Computed values

L21 Co2MnGe, Cd_Mn, dopant: Cd, 25%
functional: rVV10
D(E) averaged from about 0.4 eV below to about 0.4 eV above EF: 0.471 states/eV per atom
spin polarisation near the Fermi level: 49.92 %
net magnetic moment of the simulation cell (spin only): 15.01 μB
largest atomic spin magnetic moment: 2.780 μB

Ni2Pt3Ba (P6/mmm)
functional: r2SCAN meta-GGA
D(E) averaged from about 0.4 eV below to about 0.4 eV above EF: 0.950 states/eV per atom

TaSe3 (P21/m), Au_Ta (site 1 of 2), substituted fraction x = 1/12
functional: HISS
D(E) averaged from about 0.4 eV below to about 0.4 eV above EF: 0.143 states/eV per atom

Pt9MnLa2 (P4/mmm), V_Pt^{0} (site 3 of 4), 24-site supercell
functional: DFT (PBEsol)
D(E) averaged from about 0.4 eV below to about 0.4 eV above EF: 0.685 states/eV per atom
spin polarisation near the Fermi level: 11.74 %
net magnetic moment of the simulation cell (spin only): 8.739 μB
largest atomic spin magnetic moment: 3.824 μB

Al4NAs3 (C2), H_i^{0}, 48-site supercell
functional: AM05
D(E) averaged from about 0.4 eV below to about 0.4 eV above EF: 0.149 states/eV per atom

Pt2TiS2Se4 (P-3m1), P_Se (site 1 of 2), substituted fraction x = 1/16
functional: r2SCAN+D3(BJ)
D(E) averaged from about 0.4 eV below to about 0.4 eV above EF: 0.361 states/eV per atom

AlPd6Ta (P4/mmm)
functional: rev-vdW-DF2
D(E) averaged from about 0.4 eV below to about 0.4 eV above EF: 0.221 states/eV per atom

Cs3PtO4 (I4/mmm)
functional: HSE06 hybrid DFT
remark: doubtful: the cell's symmetry or starting geometry may have kept it from a lower structure
D(E) averaged from about 0.4 eV below to about 0.4 eV above EF: 0.661 states/eV per atom